First-principles data

Formula, System, Functional, Remark, Result
gaseous AlMe2(OSiH3), name: dimethyl(siloxo)aluminium, ωB97M-V//ωB97X-D3(BJ), not checked against measurements, vertical ionization energy 9.93 eV; adiabatic IP 9.19 eV; adiabatic electron affinity EA_ad 0.00 eV; VDE (anion) 0.88 eV
4H-SiC (P63mc) with N on 6.25% of the Si sites (3.0×10²¹ cm⁻³), "periodic array of neutral dopants, site beside 4 C (quasi-cubic), at the undoped r2SCAN lattice, site symmetry m, no spin-orbit coupling", r2SCAN meta-GGA, "not checked against measurements; another form is close in energy, and other methods may prefer it", mag. moment/dopant 1 μ_B; local magnetic moment of N 0.34 μ_B; magnetic moment on the ligands of N 0.21 μ_B